DFT results

When the process Ti(NH)F(a) → Ti(HF)N(a) at the N/Ti-terminated TiN(100) surface is calculated with optB88-vdW//rev-vdW-DF2 (remark: the same calculation in rev-vdW-DF2 missed its lab check; probably too high; no saddle, and the path may rise further; a reactant or product has no intact minimum), the energy of the highest point on the proposed path relative to the adsorbed reactant is 2.84 eV. When the reaction HCO* → CH* + O* on Si-terminated C54-TiSi2(111) is calculated with RPBE//rev-vdW-DF2 (remark: the surface itself rearranges; no saddle, as the path falls straight to the products), the energy of the highest point on the proposed path relative to the adsorbed reactant is 0.48 eV. We ran optB88-vdW//rev-vdW-DF2 on the loss of one Br atom from adsorbed AlH$_3$Br to the Mo(110) surface, leaving AlH$_3$* and Br* (remark: the same calculation in rev-vdW-DF2 missed its lab check; a bond is so stretched that an adsorbate may be little more than its pieces; no saddle, as the path falls straight to the products; further bonds break past the saddle) and found that its energy of the highest point on the proposed path relative to the adsorbed reactant is 0.12 eV. When the elementary step SiF$_2$CH$_3$* + * → SiFCH$_3$* + F* on tetragonal WSi$_2$(112) with Si termination is calculated with rev-vdW-DF2 (remark: this method missed its lab check; no saddle, as the path falls straight to the products), the energy of the highest point on the proposed path relative to the adsorbed reactant is 0.28 eV.